First-principles data

clean alpha-Al₂O₃ (0001), ordered monolayer of the phosphonic acid C12H27O3P (R-PO(OH)2 → RPO3H* + H*, R = dodecyl, H* on a surface anion), molecules packed at 3.41 per nm², 2 to a cell by rev-vdW-DF2 (remark: this kind of calculation missed its lab check; protons moved, so the layer isn't quite the equation's product; includes a rearrangement of the surface) -> SAM thickness (uncoated surface's top atom to molecules' top atom, H atoms excluded) 12.7 Å
bare Cu₂O(111) surface, ordered monolayer of the thiol C10H5F17S (R-SH → RS* + H*, R = 1H,1H,2H,2H-perfluorodecyl, H* on a surface anion), molecules packed at 2.15 per nm², 2 to a cell by rev-vdW-DF2 (remark: this kind of calculation missed its lab check; a non-stoichiometric surface may be more stable; includes a rearrangement of the surface) -> SAM thickness (uncoated surface's top atom to molecules' top atom, H atoms excluded) 9.1 Å